According to LDA, a two-dimensional (2D) nanosheet of Bi5SbTe9 (#8) (1 monolayer) has a valence band maximum below the vacuum level of 5.4 eV.
At the r²SCAN level, TaTiSi2 (#65) shows a density of states within about 0.2 eV of the Fermi energy of 0.488 states/eV per atom.
At the PBE level, V_Ge^{×} in Ti2SiGe (#47) (32-atom simulation cell) shows a density of states within about 0.4 eV of the Fermi energy of 0.748 states/eV per atom.
According to MS2, a (001)-oriented Ta2NbC3 surface (#71) (thickness t = 9.5 Å) has a computed electronic band gap of 0.0 eV.